intermetallic Zr5AlSn3 (P6_3/mcm), Pb substitutional on Al, 1 in 4 / AM05 / density of states within about 0.4 eV of the Fermi energy: 0.660 states/eV per atom
SeS2 (P1), In substituting for Se (site 1 of 2), 1 in 12 / LDA / theoretical width of the largest electronic gap close to EF: 0.780 eV / theoretical energy of the lowest unoccupied state relative to the highest occupied state: 0.000 eV
WTaAs3 (tungsten tantalum arsenide) (C2/m) / HSE06 / density of states within about 0.2 eV of the Fermi energy: 0.283 states/eV per atom
Au5Ga2Ge2 (gold gallium germanide) (C2/m), Cd substitutional on Ga, 1 in 6 / r2SCAN / density of states within about 0.4 eV of the Fermi energy: 0.332 states/eV per atom
ordered Cs0.75Rb0.25PbBr3 (Im-3m) / SCAN / theoretical band gap: 2.0 eV
Mg3CdTa2Pd18 (I4mm) / r2SCAN / density: 11.11 g/cm³ / nearest-neighbor distance averaged over all atoms: 2.746 Å / unit-cell parameter a: 5.562 Å / unit-cell edge length c: 23.81 Å / average distance from Mg to its 12 nearest neighbors: 2.805 Å / average distance from Cd to its 12 nearest neighbors: 2.824 Å
intermetallic LaPtGa2Al (100) (Imm2), 12.8 Å film / rev-vdW-DF2 / density of states within about 0.2 eV of the Fermi energy: 0.584 states/eV per atom
ordered W0.5Mo0.5AsBr (P3m1), neutral vacant As site (next to 3 Mo), 24-atom cell, from the pure elements / MACE-MPA-0+D3(BJ) (machine-learned potential) / formation enthalpy: 1.0 eV
intermetallic MgCrPd6 (P4/mmm), neutral interstitial H, 32-atom cell, from the pure elements / PET-OMat-S (machine-learned potential) / formation enthalpy: -0.3 eV
Sc4C2F3 (P-3m1), freestanding sheet, 1 layer / BEEF-vdW / electron work function: 4.4 eV
BeOsSi (I4mm) / HSE06 / theoretical Eg (direct): 2.385 eV / directionally averaged hole effective mass (harmonic mean): 0.294 m_e
RbBeCl3 (rubidium beryllium chloride) (Cmc2_1) / MS2 / theoretical band gap: 6.0 eV
LaScC (lanthanum scandium carbide) (Pmmn), Ba substitutional on La, 1 in 12 / r2SCAN+D3(BJ)-ATM / energy of substitution: 0.8 eV
Ta2CSeTe (P3m1), freestanding sheet, 1 layer / PBEsol / theoretical band gap: 0.0 eV
Au3In3Sb (gold indium antimonide) (R-3), Sn substitutional on In, 1 in 12 / PBEsol / density of states within about 0.4 eV of the Fermi energy: 0.374 states/eV per atom
InSbO3 (R-3) / MACE-MPA-0+D3(BJ) (machine-learned potential) / incompressibility: 38 GPa